wurtzite gallium(III) nitride, Be–Be complex (Be_Ga–Be_i), charge +1, Cs symmetry, local vibrational mode: the 3rd highest of 10 | r2SCAN (remark: may lie within the host's longitudinal optical band) | change in harmonic vibrational frequency upon ¹⁵N labeling of one ¹⁴N located 1.59 Å from the Be of the defect -5.5 cm⁻¹
baddeleyite (zirconium oxide), C–Ga complex (C_O–Ga_Zr), charge +3, at a 3-fold site of O, C1 symmetry, local vibrational mode: the 3rd highest of 3, mainly a stretch of Ga-C | r2SCAN (remark: its lab check passed, but had no case like this; may lie within the host's longitudinal optical band) | harmonic isotopic shift Δν relative to ¹²C on ¹³C labeling of the defect's C atom -9.2 cm⁻¹
zinc-blende cadmium telluride, vacancy–H complex (Vac_Te–H_i), charge +1, C2v symmetry, local vibrational mode: the 2nd highest of 3, a bend or wag of H across its bonds to Cd and Cd | r2SCAN | H→D isotope shift of the defect's harmonic vibrational frequency -190.7 cm⁻¹ | harmonic H/D frequency ratio with the defect's H replaced by D 1.406
cubic indium(III) phosphide in F-43m, Be–Mg complex (Be_In–Mg_In), charge 0, Cs symmetry, local vibrational mode: the 11th highest of 11 found about its light atoms, in a phonon gap | r2SCAN (remark: its lab check passed, but had no case like this; the defect has a further local mode, which wasn't calculated; further local modes may be missing) | harmonic wavenumber shift Δν̃ of the ²⁶Mg-labelled defect relative to the ²⁴Mg defect -1.8 cm⁻¹
diamond-cubic germanium in Fd-3m, As–O complex (As_Ge–O_i), at the measured lattice, charge +1, C1 symmetry, local vibrational mode: the highest of 2, an asymmetric Ge-O-Ge stretch | r2SCAN | isotopic shift in harmonic frequency when the defect's ¹⁶O is replaced by ¹⁸O -44.2 cm⁻¹
4H-silicon carbide, B–Mg complex (B_Si–Mg_Si), 4H polytype, charge 0, C1 symmetry, local vibrational mode: the 2nd highest of 3, in a phonon gap | r2SCAN (remark: its lab check passed, but had no case like this; the ground state's spin is unsure) | harmonic vibrational frequency shift on substituting ¹⁰B for the defect's ¹¹B 5.6 cm⁻¹
hexagonal germanium oxide, vacancy–H complex (Vac_O–H_i), charge +1, C1 symmetry, local vibrational mode: the 3rd highest of 4, a bend or wag of H across its bond to O, in a phonon gap | r2SCAN (remark: its lab check passed, but had no case like this) | harmonic wavenumber shift Δν for ¹⁸O-for-¹⁶O substitution at a neighboring oxygen atom -6.1 cm⁻¹
ordered Hf0.5Zr0.5O2 in Pc, La–Si complex (La_Zr–Si_Hf), polar orthorhombic phase, Hf and Zr in alternate (001) planes, charge -1, C1 symmetry, local vibrational mode: the 3rd highest of 3 | r2SCAN (remark: its lab check passed, but had no case like this; may lie within the host's longitudinal optical band) | isotopic shift Δν in the harmonic approximation (³⁰Si relative to ²⁸Si at the Si atom of the defect) -3.7 cm⁻¹
2H-tungsten diselenide, vacancy–H complex (Vac_W–H_i), 2H polytype, at the measured lattice, charge -2, Cs but nearly C2v symmetry, local vibrational mode: the 3rd highest of 3, a bend or wag of H across its bonds to W and W | r2SCAN | H→D isotope shift of the defect's harmonic vibrational frequency -239.6 cm⁻¹ | harmonic H/D frequency ratio with the defect's H replaced by D 1.410
2H-aluminum nitride, Hf–H complex (Hf_Al–H_i), charge -1, C1 symmetry, local vibrational mode: the highest of 3, mainly a stretch of Hf-H | r2SCAN | H→D isotope shift of the defect's harmonic vibrational frequency -530.1 cm⁻¹ | harmonic H/D frequency ratio with the defect's H replaced by D 1.403
bixbyite In2O3 in Ia-3, N on O's site next to Zn on In's site, charge +3, C1 symmetry, local vibrational mode: the 2nd highest of 3, an asymmetric O-N-O stretch | r2SCAN (remark: its lab check passed, but had no case like this) | change in harmonic vibrational frequency on ¹⁵N labelling of the ¹⁴N atom of the defect -19.2 cm⁻¹
o-hafnium dioxide in Pca2_1, C–Zr complex (C_O–Zr_Hf), charge +1, at a 4-fold site of O, C1 symmetry, local vibrational mode: the only one, mainly a stretch of O-C | r2SCAN (remark: its lab check passed, but had no case like this) | harmonic isotopic shift Δν relative to ¹²C on ¹³C labeling of the defect's C atom -22.7 cm⁻¹ | ¹⁶O → ¹⁸O isotope shift of the harmonic frequency for an O atom 1.45 Å from the defect C atom -18.1 cm⁻¹
cubic zinc(II) selenide, Cl–Li complex (Cl_Se–Li_Zn), charge 0, C3v symmetry, local vibrational mode: the 2nd highest of 2 | r2SCAN | harmonic isotope shift for ⁷Li → ⁶Li substitution at the defect Li site 23.3 cm⁻¹
molybdenite (molybdenum(IV) sulfide) in P6_3/mmc, N–Ta complex (N_S–Ta_Mo), 2H polytype, at the measured lattice, charge -1, Cs symmetry, local vibrational mode: the highest of 3, mainly a stretch of Ta-N | r2SCAN | change in harmonic vibrational frequency on ¹⁵N labelling of the ¹⁴N atom of the defect -18.6 cm⁻¹
C-type yttrium(III) oxide, Al–N complex (Al_Y–N_O), charge +4, C1 symmetry, local vibrational mode: the 3rd highest of 6 | r2SCAN (remark: its lab check passed, but had no case like this) | ¹⁶O → ¹⁸O isotope shift of the harmonic frequency for an O atom 1.73 Å from the defect Al atom -16.4 cm⁻¹
cubic MgO (magnesia) in Fm-3m, B–Ga complex (B_Mg–Ga_Mg), charge 0, Cs symmetry, local vibrational mode: the highest of 3, an asymmetric O-B-O stretch | r2SCAN (remark: its lab check passed, but had no case like this) | harmonic vibrational frequency shift on substituting ¹⁰B for the defect's ¹¹B 40.8 cm⁻¹